Task: estimate the RPBE//rev-vdW-DF2 result for the reaction cyclo[C(C(C)(CH))CHCHC(CH2)CHCH]* → cyclo[C(CC)CHCHC(CH2)CHCH]* + CH* on Ru(0001).
Answer: E_a from the adsorbed reactant 0.90 eV